Calculated properties

Ir(111) surface with a 1/4 ML (2×2) oxygen overlayer in fcc hollow sites, surface Ir atom (bonded to 9 Ir, and to C of the adsorbate; 1.2 Å below the adsorbate-free surface's top heavy atom) beside intact adsorbed pyrrole, at a coverage of 0.98/nm² / r²SCAN+rVV10 (remark: a bond of the surface opens) / smallest bond length d(Ir–Ir) 2.65 angstrom / longest Ir–Ir bond 2.83 angstrom / interatomic distance of the Ir-C bond (substrate to adsorbate) 2.10 angstrom